V3S (I-42m) was studied in r2SCAN, where its bulk resistivity times mean free path along the axis where the product is largest equals 26.9 ×10⁻¹⁶ Ω m².

PuCoSb (F-43m) was studied in r2SCAN, where its mean atomic volume equals 22 Å³/atom.

SrSnAs (P4/nmm) was studied in r2SCAN+rVV10, where its electric field gradient Vzz at Sr equals 7.49 ×10²¹ V/m², its (Vxx − Vyy)/Vzz at the Sr site equals 0.00, its magnitude of the Sr quadrupole coupling constant equals 55.3 MHz, its highest NQR transition frequency for Sr equals 9.21 MHz, its electric field gradient Vzz at Sn equals -18.1 ×10²¹ V/m² and its (Vxx − Vyy)/Vzz at the Sn site equals 0.00.

Within r2SCAN, Ba2Zn5In (Cmcm) is found to have a Ba 5d PDOS at EF (states/eV/Ba atom) of 1.28, a Zn 3d PDOS at EF (states/eV/Zn atom) of 0.008, an In 5s PDOS at EF (states/eV/In atom) of 0.038 and an In 5p PDOS at EF (states/eV/In atom) of 1.15.

Zr4MnGa3 (Pmm2) was studied in r2SCAN, where its net spin moment equals 0.0 μB per atom.

Within r2SCAN, BaLa5In4 (P4/mmm) is found to have an enthalpy of formation of -0.5 eV per atom.

Pb3In2Br8 (C2/m) was studied in r2SCAN+rVV10, where its enthalpy of formation equals -0.9 eV per atom.

Ba2CuIn3 (Cm) was studied in r2SCAN, where its K equals 30.6 GPa.